{"compound": "V_O–2H complex in amorphous InGaZnO4 (quench rate 3 K/ps)", "system": "mean value over the sites", "method": "DD-PBE0 + transition-state theory with r²SCAN prefactors", "remark": "a learned potential made the glass; not checked against measurements; in r2SCAN it would probably ionise first at some sites", "log10 hop frequency per second over the lowest barrier taking two H bonded to metals to one H bonded to a metal plus a hydroxyl, charge 0, 100 °C": -4.7, "log10 hop frequency per second over the lowest barrier taking two H bonded to metals to one H bonded to a metal plus a hydroxyl, charge 0, 250 °C": 0.3, "log10 hop frequency per second over the lowest barrier taking two H bonded to metals to one H bonded to a metal plus a hydroxyl, charge 0, 400 °C": 3.2}
{"compound": "GaF3 adsorbed on bare Cu(111)", "system": "coverage 1.14 per nm², intact", "method": "rev-vdW-DF2", "shortest bond from adsorbate Ga to surface Cu [Å]": 2.38}
{"compound": "Si0.5Ge0.5(100)-(2×1), with one H on each dimer atom", "system": "etch step (*Ge)Ge(OH)3 + H2O(g) → *GeH + Ge(OH)4(g) (H2O breaking the last Ge-Ge back bond; once the site has reacted with 2 H2O), cell area 1.22 nm²", "method": "ωB97M-V//r²SCAN+rVV10", "remark": "not checked against measurements; one random arrangement of the alloy", "binding energy of the reactant on the surface before reaction (negative if bound) [eV]": -0.44, "reaction energy at infinite separation of both reactants and products [eV]": 0.26, "energy of reaction from the isolated reactants to the adsorbed products, without desorption [eV]": -0.29, "product desorption energy [eV]": 0.55}
{"compound": "beta-Si3N4", "space_group": "P63/m", "system": "interstitial Ir, net spin 1 μB at charge -2 and 0 μB at charge -3, in a metastable form at charge -2", "method": "r²SCAN", "remark": "one charge is never the lowest (negative U); the carrier changes its orbital on the way; from an extrapolated curve; such barriers missed their lab check, and real ones can be far lower", "hole capture barrier Eb (classical, CCD, initial charge state q = -3) [eV]": 1.49}
{"compound": "polar orthorhombic (Pca21) ZrO2 with Gd on 6.25% of the cation sites and compensating vacancies on 1.56% of the O sites", "system": "(001) film at -2% biaxial strain, one quasi-random Zr30Gd2O63 cell, single domain, axis 1 the long one and 3 along the polarization as counted from fluorite", "method": "LDA", "remark": "not checked against measurements; the polar phase is strongly distorted", "piezoelectric constant e31 [C/m²]": 7.65, "piezoelectric constant e32 [C/m²]": -2.26, "piezoelectric constant e15 [C/m²]": 0.43, "piezoelectric constant e24 [C/m²]": 1.39}
{"compound": "BN", "space_group": "F-43m", "system": "antiphase boundary on (110), after sliding sideways from the ideal structure, under 2% tensile biaxial strain in the plane", "method": "r²SCAN", "normal displacement across the fault (positive for expansion) [Å]": 0.071}
{"compound": "CH3-terminated a-SiO2 (a proxy for SiOCH, with Si-CH3 and OH coverages of 2.8 and 1.4 nm⁻², respectively) holding the species formed in O-H* + MoF6 → O-MoF5* + HF", "system": "H2 adsorbed, 1.45 nm² surface unit cell, gas-phase pressure of 10 Pa", "method": "transition-state theory on r²SCAN+rVV10", "remark": "not checked against measurements; one patch of a glass that a learned potential made; the slab may have a lower form", "log10 θ_mol,eq (fractional, non-reactive) at 250 °C": -7.2}
{"compound": "the gas-phase silylation Ru(acac)2(CO)2 + Si2H6 → Ru(SiH3)(acac)(CO)2 + SiH3OC(CH3)(CHC(CH3)(O))", "system": "acac: acetylacetonate", "method": "PW6B95-D3(BJ)//ωB97X-D3(BJ)", "remark": "not checked against measurements", "heat of reaction ΔH at 298 K [kJ/mol]": -36.6}
{"compound": "interstitial H in amorphous In-Ga-Zn oxide (In:Ga:Zn = 10:1:1)", "system": "177-atom sample no. 7, Fermi level at the conduction band minimum, against ½H2", "method": "DD-PBE0", "remark": "a learned potential made the glass; not checked against measurements; includes a lasting rearrangement of the glass", "formation energy at the energetically preferred site for a hydroxyl beside a pair of trapped electrons, net charge -1 [eV]": -0.49}
{"compound": "surface-hydroxylated m-HfO2(-111) (2.3 OH_t and 2.3 OH_br per nm²)", "system": "C atom (in C12H27HfO3; bonded to O and 3 C; one of 3 alike) of the adsorbed product of the step O-H* + Hf(OtBu)4 → O-Hf(OtBu)3* + tBuOH, adsorption density 0.76 nm⁻²", "method": "PBEsol ΔSCF on r²SCAN+rVV10 geometries", "remark": "its lab check passed, but had no case like this; the product may have lower forms", "BE(C 1s) relative to E_vac of the surface prior to adsorption (single-line experimental calibration) [eV]": 291.85}
{"compound": "reaction Ru(CO)4(g) + 3 [AlH(CH3)2]2(g) → RuAl6(s) + 4 CO(g) + 3 H2(g) + 12 CH3(g)", "method": "ωB97M-V with measured sublimation enthalpies and rev-vdW-DF2's formation energy of the solid", "remark": "this method missed its lab check", "298 K reaction enthalpy [eV]": 21.07}
{"compound": "aqueous Si-N acid hydrolysis of Si(OH)3-NH2 (SiN cluster model) with H3O⁺", "system": "6 additional explicit H₂O, etchant at 1 mol L⁻¹, associative reaction path", "method": "ωB97M-V/C-PCM//B3LYP-D4", "remark": "this method missed its lab check; ωB97M-V's Si-N barriers are far below those from measured etch rates", "largest free energy barrier at 25 °C measured from the reactants or any preceding minimum [kJ/mol]": 25.0, "decadic logarithm of the Eyring–Polanyi rate per bond in s⁻¹ at 25 °C with etchant at 1 mol dm⁻³": 8.4}
{"compound": "amorphous HfO2 on an amorphous InGaZn4O7 substrate", "system": "Hf atom (bonded to 6 O at 1.95 to 2.43 Å; 5.9 Å into the amorphous HfO2 from the interface) in a stack", "method": "r²SCAN ΔSCF on HSE06 geometries", "remark": "atoms' shifts narrowly missed their lab check; one small model of the interface; the frozen core made Hf's shifts 21% too large in test molecules", "Hf 4f core-electron binding energy shift (ΔCEBE), with the a-HfO2 interior average set to zero [eV]": 0.27}
{"compound": "gaseous CuH(vtms)⁺", "system": "doublet, rearranged, cation of: hydrido(vinyltrimethylsilane)copper", "method": "ωB97X-D3(BJ)", "minimum Cu-C distance [Å]": 1.990}
{"compound": "tetragonal (P42/nmc) ZrO2 with Ba on 3.12% of the cation sites and compensating vacancies on 1.56% of the O sites", "system": "clamped to the polar phase's (001) plane at -1% biaxial strain, in its own lowest orientation, one quasi-random Zr31BaO63 cell", "method": "LDA", "remark": "not checked against measurements", "tr(ε∞)/3": 5.52}
{"compound": "bare (110) face of NiAl", "system": "C atom (bonded to 2 H, O and C) of intact adsorbed EtOH, adsorption density 1.08 nm⁻²", "method": "r²SCAN on r²SCAN+rVV10 geometries", "ground-state Bader charge of C [e]": 0.43}
{"compound": "unsupported 6-cation-layer ZrO2 (010) slab cleaved from the antipolar Pbca phase", "system": "2 adsorbed H2O per face per 51 Å² surface unit cell, indices based on a 10.1 × 5.3 × 5.1 Å unit cell", "method": "PBEsol on r²SCAN+rVV10 geometries", "remark": "the same calculation in r2SCAN+rVV10 missed its lab check", "surface formation energy (mean of both faces, relative to the crystal and free H2O at 0 K) [J m-2]": 0.36, "average adsorption energy E_ads per H2O molecule, referenced to the clean slab (negative if favourable) [eV]": -1.935}
{"compound": "NiSi2 (nickel disilicide)", "space_group": "Fm-3m, #225", "system": "random substitution of nickel by silicon, defect-to-lattice-site ratio 2.9:100, corresponding to 9% of the nickel positions", "method": "r²SCAN on PBEsol geometries", "N(EF) [states/(eV atom)]": 0.28}
{"compound": "the aqueous cleavage of the Ge-H bond of GeH(GeH3)(OH)-H (a cluster model of germanium) by F⁻", "system": "3 further explicit waters, etchant at 1 mol/L, an alternative to the lowest path found, associative path", "method": "r²SCAN-D4/SMD//B3LYP-D4", "remark": "this method missed its lab check; ωB97M-V's barriers for Ge and SiGe are far above those from measured etch rates", "largest free energy barrier at 25 °C measured from the reactants or any preceding minimum [kJ/mol]": 129.7}
{"compound": "alpha-alumina", "system": "C-on-O substitution, charge +3, spin 1/2, about C1 symmetry, nucleus: O with 1 C at 1.43 Å and 3 Al at 1.95 to 2.07 Å, 1.43 Å from the atom with the most spin", "method": "HSE06", "¹⁷O A-tensor eigenvalue of smallest magnitude [MHz]": 3.73, "intermediate-magnitude principal value of the ¹⁷O hyperfine tensor [MHz]": 5.18, "¹⁷O principal hyperfine coupling constant (largest in magnitude) [MHz]": -34.4, "core spin-polarisation contribution to A_iso(¹⁷O) [MHz]": 8.66}
{"compound": "the (201) twin boundary in C54 TiSi2", "system": "with a the shortest axis and c the longest", "method": "r²SCAN", "d_min(Si-Si) [Å]": 2.34, "shortest Si–Ti interatomic distance [Å]": 2.40, "d_min(Ti-Ti) [Å]": 2.88}
{"compound": "ytterbium-doped GaN, rocksalt phase, doping level 33.3% of cation sites", "system": "zero pressure, one Ga32Yb16N48 SQS", "method": "r²SCAN+rVV10", "average QTAIM atomic charge of Ga [e]": 1.63, "average QTAIM atomic charge of Yb [e]": 1.97, "average QTAIM atomic charge of N [e]": -1.75}
{"compound": "AlOs", "space_group": "Pm-3m, #221", "system": "native Os interstitial, most stable open-site configuration found, dumbbells excluded", "method": "r²SCAN", "relaxation volume in a 108-site supercell [Å3]": 28.5, "net atomic charge of interstitial Os from Bader analysis [e]": -1.50}
{"compound": "Mo (molybdenum)", "space_group": "Im-3m, #229", "system": "exchange of a solute Zn atom with a neighboring Mo vacancy, jump vector (0.5, 0.5, 0.5) in fractional coordinates, jump length 2.73 Å", "method": "PBEsol + a wind-force scattering model", "remark": "the same calculation in r2SCAN missed its lab check; the calculated sign isn't robust; its sign is often wrong in transition metals", "wind effective valence times resistivity, K, with the current parallel to the atomic jump (negative sign for a wind force along the electron flow) [μΩ·cm]": 11}
{"compound": "clean w-ZnO(10-10)", "system": "reaction Zn* + 2 H(Me2amd)(g) → Zn vacancy holding 2 H + Zn(Me2amd)2(g) (Me2amd = N,N'-dimethylacetamidinate) at a top Zn atom (originally bonded to 3 O), cell area 1.34 nm²", "method": "ωB97M-V//r²SCAN+rVV10", "remark": "r2SCAN+rVV10 missed its lab check on which materials etch", "total reaction energy per atom removed [eV]": 0.10}
{"compound": "amorphous 2:1:1 indium-gallium-zinc oxide", "system": "O atom (bonded to 3 In and 1 Ga; to 4 In without the defect; 2.51 Å from the defect) at interstitial H (charge -1; as a hydroxyl; nearest metals In at 2.5 Å, In at 2.7 Å, Zn at 2.7 Å, In at 2.8 Å and Ga at 3.0 Å)", "method": "r²SCAN", "remark": "not checked against measurements; a learned potential made the glass; metals trap two of the electrons, and in HSE06 such forms are almost never as stable as charge +1; includes a lasting rearrangement of the glass; without the cell's charged background, about 0.2 eV higher per unit of positive charge; with the core hole its sign may differ", "initial-state contribution to the O 1s binding energy shift from the average over O atoms in the defect-free film [eV]": -0.16, "defect-induced initial-state shift in the O 1s binding energy of the same atom [eV]": -0.18}
{"compound": "gas-phase reaction H2O + Si(NH2)(OSiH3)3 → NH3 + Si(OH)(OSiH3)3", "system": "second reactant: a molecular model of an amino group on oxide; surface modeled: silicon oxynitride", "method": "ωB97M-V//ωB97X-D3(BJ)", "remark": "not checked against measurements", "298 K activation enthalpy for the singlet channel measured from the separated-reactant asymptote [kJ/mol]": 81.1}
{"compound": "substitutional nitrogen impurity (N_O) in amorphous Ga2O3", "system": "at an O site with original Ga–O bond lengths of 1.83, 1.90 and 1.93 Å", "method": "HSE06 (relaxed in HSE06)", "remark": "a learned potential made the glass; not checked against measurements, and a related check on crystals missed; one site in one model", "effective electron–electron correlation energy U [eV]": 0.33}
{"compound": "gadolinium- and titanium-doped Pca2_1 Hf0.5Zr0.5O2 with the two dopants on 12.5% and 6.25% of the cation sites respectively and 3.12% of the O sites vacant for charge compensation", "system": "zero pressure, one Hf13Zr13Gd4Ti2O62 SQS", "method": "r²SCAN+rVV10", "remark": "the polar phase is strongly distorted", "ECN of Ti": 5.4, "average bond length of Ti [Å]": 1.957, "ECN of O": 3.3, "average bond length of O [Å]": 2.132}
{"compound": "Ge(111) surface with each topmost Ge atom bonded to one H atom", "system": "etch step (*Ge)3Ge(OH) + HF(g) → (*Ge)2GeF(OH) + *GeH (HF breaking the Ge-Ge back bond), in-plane cell area of 1.25 nm²", "method": "HSE06-D3(BJ)//r²SCAN+rVV10 with a ωB97M-V cluster correction", "remark": "r2SCAN+rVV10 missed its lab check on barriers; a structure isn't fully relaxed", "relative TS energy (separated reactants = 0) [eV]": 1.86}
{"compound": "TiN/Al0.67Sc0.33N/TiN stack in short circuit ((0001)-oriented wurtzite film, Ti-terminated (111) electrodes)", "system": "8 cation planes thick, ordered alloy with zigzag chains of the rarer cation, rock-salt TiN strained to fit the film, abrupt single-domain model, with 1/3 N removed for each outermost cation at its top interface, polarized toward the top interface", "method": "RPBE on r²SCAN+rVV10 geometries", "remark": "not checked against measurements; the electrode is strained by up to 5.6%", "ΔΦBn (top interface, vs. stoichiometric interface) [eV]": -1.11}
{"compound": "wurtzite AlN", "space_group": "P63mc", "system": "C on N's site next to interstitial H, charge +1, spin 1/2, about Cs symmetry", "method": "PBEsol on HSE06 geometries", "total aluminum spin population [electrons]": 0.09, "total carbon spin population [electrons]": 0.43, "total hydrogen spin population [electrons]": 0.05, "total nitrogen spin population [electrons]": 0.44}